compound; space group; theory; remark; energy of mixing from RuSe2 and IrSe2 in the Pa-3 structure [meV/atom]
IrRu3Se8; R-3; SCAN; doubtful: it includes the strain energy of another functional's geometry; -5.679